amorphous InGaZnO4, O atom (bonded to 1 In and 2 Ga; 3.05 Å from the defect) at an O vacancy holding one H (charge -1; as H on metal; the missing O was bonded to 3 In and 1 Ga; nearest metals Ga at 2.0 Å, Ga at 2.2 Å, In at 2.3 Å, In at 2.3 Å and In at 2.9 Å) / r2SCAN (remark: not checked against measurements; a learned potential made the glass; metals trap two of the electrons, and in HSE06 such forms are almost never as stable as charge +1; includes a lasting rearrangement of the glass; without the cell's charged background, about 0.2 eV higher per unit of positive charge; with the core hole its sign may differ) / O 1s BE shift (initial state only) vs. mean O BE of the defect-free film -0.04 eV / initial-state O 1s core-level binding energy shift relative to the same atom in the defect-free structure -0.07 eV